First-principles data

crystal, case, theory, remark, "lowest segregation energy E_seg,min with respect to the most stable solute site in bulk Mo (negative if bound) [eV]"
N at the Σ7 (321) symmetric tilt boundary with a [-111] tilt axis in bcc molybdenum, 1.08 solute atoms/nm², PBEsol, the same calculation in r2SCAN missed its lab check, -1.71